Calculated properties

r2SCAN predicts that pyrite-type osmium dioxide has a formation enthalpy of -0.97 eV atom⁻¹. As measured, OsO2 (P42/mnm) has a formation enthalpy of -70.4 kcal/mol (298 K).
r2SCAN predicts that Dy2S3 (Pnma) has a formation enthalpy of -2.40 eV atom⁻¹.
r²SCAN0 gives LiCa7Mg16F48 (P2) a formation enthalpy of -3.92 eV atom⁻¹.
r2SCAN predicts that Cs3ZrNbAs4 (P212121) has a formation enthalpy of -0.73 eV atom⁻¹.
r2SCAN gives Hf5Sb3 (P63/mcm) a formation enthalpy of -0.49 eV atom⁻¹.
r2SCAN predicts that BaZr2IrTe6 (C2/m) has a formation enthalpy of -0.98 eV atom⁻¹.
r2SCAN gives K3Sc4Zr8O8N8 (R3m) a formation enthalpy of -2.52 eV atom⁻¹.
r²SCAN+U predicts that vanadium(II) phosphate (V3(PO4)2) (Pmna) has a formation enthalpy of -2.43 eV atom⁻¹.
r2SCAN predicts that MgZn5O6 (P31m) has a formation enthalpy of -1.84 eV atom⁻¹.
r2SCAN gives Hf32Pb16O (I-42m) (spin-unpolarized) a formation enthalpy of -0.23 eV atom⁻¹.
r²SCANh gives Ga15AlHfSn7O40 (P1) a formation enthalpy of -2.07 eV atom⁻¹.
HSE06 predicts that Rh4GeO8 (F-43m) has a formation enthalpy of -0.98 eV atom⁻¹.